Computed values

Compound; Method; Length of the W-P bond to the dissociating ligand before dissociation [Å]; Total bond order to the leaving ligand (Wiberg-Mayer analysis); k_rel (relaxed force constant) of the bond undergoing dissociation [N/m]; Bader charge of the leaving ligand in the reactant [e]; Electronic dissociation energy with fragments kept at their geometries in the reactant [kJ mol⁻¹]
gas-phase reaction W(PF3)5 → W(PF3)4 + PF3; PBE0-D3(BJ); 2.347; 0.75; 192; -0.12; 224